Simulation summary

| Formula | Space group | Method | ΔE_mix vs. C2/m Ba6SSe3Te2 and C2/m Sr6SSe3Te2 [meV/atom] |
|---|---|---|---|
| monoclinic Ba3Sr3SSe3Te2 | #8 | r²SCAN+SOC | 5.973 |